First-principles data

We ran PBE on Bi2O4RbTl (C2) (-1% uniaxial strain along [100]) and found that its energy relative to the unstrained cell is 0.191 meV/atom and its uniaxial stress, positive in tension is -0.256 GPa. We ran r2SCAN on Th2Sn3Bi3 (R-3m) (-1.5% uniaxial strain along [0001]) and found that its energy relative to the unstrained cell is 1.470 meV/atom and its uniaxial stress, positive in tension is -1.176 GPa. We ran GFN1-xTB (tight binding) on a two-dimensional crystal of SSeW (-2.4% biaxial strain in its plane) and found that its energy relative to the unstrained cell is 15.04 meV/atom and its mean in-plane stress, positive in tension is -3.462 N/m. We ran r2SCAN on In2N5Sc2Y (Imm2) (-1% biaxial strain in the (001) plane) and found that its energy relative to the unstrained cell is 3.252 meV/atom and its mean in-plane stress, positive in tension is -4.199 GPa. When AsCaIMg (Pmm2) (+3% biaxial strain in the (001) plane, other dimensions held) is calculated with PBE+D3(BJ), the energy relative to the unstrained cell is 11.35 meV/atom and the mean in-plane stress, positive in tension is 1.586 GPa. We ran MACE-MPA-0 (machine-learned potential) on Ni3Pt5 (Cmm2) (-1% biaxial strain in the (100) plane) and found that its energy relative to the unstrained cell is 3.014 meV/atom and its mean in-plane stress, positive in tension is -3.406 GPa. When ordered Mg0.5Zn0.5O (P-4m2) (+1.5% biaxial strain in the (001) plane) is calculated with r2SCAN, the energy relative to the unstrained cell is 1.610 meV/atom and the mean in-plane stress, positive in tension is 1.415 GPa. We ran PBEsol on Fe3Mn (R-3m) (+1% biaxial strain in the (11-20) plane) (remark: doubtful) and found that its energy relative to the unstrained cell is 3.012 meV/atom. We ran PET-OMat-S (machine-learned potential) on CNTi2 (Pmm2) (-1.2% biaxial strain in the (100) plane) and found that its energy relative to the unstrained cell is 4.215 meV/atom and its mean in-plane stress, positive in tension is -5.791 GPa. When FeNiB2 (Pmn21) (+6.75% shear strain between [001] and [010]) is calculated with PBE, the energy relative to the unstrained cell is 14.48 meV/atom and the shear stress is 8.592 GPa. When wurtzite zinc(II) oxide (+0.5% uniaxial strain along [11-20]) is calculated with PBE, the energy relative to the unstrained cell is 0.111 meV/atom and the uniaxial stress, positive in tension is 0.581 GPa. When Mg7PbSe6Te2 (Amm2) (-2.4% uniaxial strain along [001]) is calculated with PET-MAD-S 1.6 (machine-learned potential), the energy relative to the unstrained cell is 1.112 meV/atom and the uniaxial stress, positive in tension is -0.490 GPa. When Al3AsP2 (Imm2) (+0.8% biaxial strain in the (001) plane) is calculated with PET-MAD-S 1.6 (machine-learned potential), the energy relative to the unstrained cell is 0.976 meV/atom and the mean in-plane stress, positive in tension is 0.914 GPa. We ran PBE on a two-dimensional crystal of BiLaOS2 (+0.8% biaxial strain in its plane) and found that its energy relative to the unstrained cell is 1.192 meV/atom and its mean in-plane stress, positive in tension is 1.678 N/m. When Mg3SeTe2 (Imm2) (+2.25% biaxial strain in the (010) plane, other dimensions held) is calculated with r2SCAN, the energy relative to the unstrained cell is 8.853 meV/atom and the mean in-plane stress, positive in tension is 1.962 GPa. We ran SevenNet-0 (machine-learned potential) on Pd3Ni5 (Pm) (+1.2% biaxial strain in the (001) plane) and found that its energy relative to the unstrained cell is 3.022 meV/atom and its mean in-plane stress, positive in tension is 3.291 GPa. When ordered W0.4Mo0.6 (C2/m) (+1.5% uniaxial strain along [100], other dimensions held) is calculated with SevenNet-0 (machine-learned potential), the energy relative to the unstrained cell is 3.733 meV/atom and the uniaxial stress, positive in tension is 4.867 GPa. When BrCuHgS (Pmma) (+3% biaxial strain in the (100) plane, other dimensions held) is calculated with PBE, the energy relative to the unstrained cell is 9.815 meV/atom and the mean in-plane stress, positive in tension is 1.994 GPa. When ordered Sc0.6In0.4N (R-3m) (+1.5% biaxial strain in the (0001) plane) is calculated with r2SCAN, the energy relative to the unstrained cell is 7.597 meV/atom and the mean in-plane stress, positive in tension is 6.668 GPa. We ran PET-MAD-S 1.6 (machine-learned potential) on C4Si3Ta (P3m1) (+1.5% uniaxial strain along [11-20]) and found that its energy relative to the unstrained cell is 2.957 meV/atom and its uniaxial stress, positive in tension is 5.584 GPa. We ran PET-MAD-S 1.6 (machine-learned potential) on MoNbSi4TiV (Pmm2) (-2.4% biaxial strain in the (010) plane) and found that its energy relative to the unstrained cell is 10.10 meV/atom and its mean in-plane stress, positive in tension is -5.418 GPa. When MoO9W2 (P-3m1) (+3.6% biaxial strain in the (0001) plane) is calculated with PBE, the energy relative to the unstrained cell is 30.53 meV/atom and the mean in-plane stress, positive in tension is 9.895 GPa. When HfZrS4 (P-3m1) (+0.8% biaxial strain in the (0001) plane) is calculated with MACE-MPA-0+D3(BJ) (machine-learned potential), the energy relative to the unstrained cell is 1.581 meV/atom and the mean in-plane stress, positive in tension is 1.414 GPa. We ran PET-OMAD-S (machine-learned potential) on tetragonal Ba-122 (I4/mmm) (+3% biaxial strain in the (001) plane) and found that its energy relative to the unstrained cell is 14.21 meV/atom and its mean in-plane stress, positive in tension is 3.735 GPa.